Computed values

IrAl7 [Cmmm] / HSE06 / near-Fermi-level density of states (DOS, window half-width ≈ 0.2 eV) 0.262 states/eV per atom
LaO2 [I4/mmm], on the lattice of LaN2 / HSE06 / near-Fermi-level density of states (DOS, window half-width ≈ 0.2 eV) 0.197 states/eV per atom / avg. Fermi velocity vF 10.19 10⁵ m/s
TaTiGe [I4/mmm] / HSE06 / near-Fermi-level density of states (DOS, window half-width ≈ 0.2 eV) 0.389 states/eV per atom
Lu3GaN [Pm-3m] / WC / near-Fermi-level density of states (DOS, window half-width ≈ 0.2 eV) 0.351 states/eV per atom
Ni2WTi3 [P4/mmm] / WC / near-Fermi-level density of states (DOS, window half-width ≈ 0.2 eV) 1.190 states/eV per atom
TaRh2Al [P4/mmm] / r²SCAN / near-Fermi-level density of states (DOS, window half-width ≈ 0.2 eV) 0.479 states/eV per atom / avg. Fermi velocity vF 6.179 10⁵ m/s
AlAu2In [P4/mmm] / rMS-RPBEl / near-Fermi-level density of states (DOS, window half-width ≈ 0.2 eV) 0.368 states/eV per atom / avg. Fermi velocity vF 10.38 10⁵ m/s
Mo2Nb3 [I4/mmm] / r²SCAN / near-Fermi-level density of states (DOS, window half-width ≈ 0.2 eV) 0.761 states/eV per atom / ħω_p (directional average) 7.438 eV / Drude ħω_p (ab-plane component) 7.848 eV / bare c-axis plasma frequency ωp,c 6.541 eV / ρ0λ averaged over transport directions 7.018 10⁻¹⁶ Ω m² / basal-plane resistivity scaling figure of merit (ρ0λ) 6.329 10⁻¹⁶ Ω m²
FeMn5 [P-62m], +1.12% shear strain between [11-20] and [1-100] / HISS / near-Fermi-level density of states (DOS, window half-width ≈ 0.2 eV) 0.512 states/eV per atom / energy difference ΔE with respect to the unstrained lattice -73.47 meV per atom / τ_shear -15.43 GPa
Al3Rh2Nb [P4/mmm], -2% biaxial strain in the (001) plane / r2SCAN+rVV10 / near-Fermi-level density of states (DOS, window half-width ≈ 0.2 eV) 0.364 states/eV per atom / energy difference ΔE with respect to the unstrained lattice 11.31 meV per atom / mean in-plane stress σ∥ (positive = tensile) -6.269 GPa
GaMg2AuO4 [I-42m] / LDA / near-Fermi-level density of states (DOS, window half-width ≈ 0.2 eV) 0.147 states/eV per atom
InScMg2 [P4/mmm] / r²SCAN / near-Fermi-level density of states (DOS, window half-width ≈ 0.2 eV) 0.531 states/eV per atom / avg. Fermi velocity vF 5.916 10⁵ m/s
Cu2RuW [I-4m2] / HSE12s / near-Fermi-level density of states (DOS, window half-width ≈ 0.2 eV) 0.324 states/eV per atom / avg. Fermi velocity vF 3.932 10⁵ m/s
SrNiAuZn [R3m] / SCAN+rVV10 / near-Fermi-level density of states (DOS, window half-width ≈ 0.2 eV) 0.433 states/eV per atom / avg. Fermi velocity vF 5.567 10⁵ m/s
cubic perovskite FeBaO3, -1.2% biaxial strain in the (111) plane / HSE06 / near-Fermi-level density of states (DOS, window half-width ≈ 0.2 eV) 0.088 states/eV per atom / near-EF spin polarization 100 % / maximum site-projected spin moment 3.696 μB / energy difference ΔE with respect to the unstrained lattice 4.095 meV per atom / mean in-plane stress σ∥ (positive = tensile) -4.539 GPa
GaNiPdTi [F-43m] / HSE06 / near-Fermi-level density of states (DOS, window half-width ≈ 0.2 eV) 0.612 states/eV per atom / avg. Fermi velocity vF 3.712 10⁵ m/s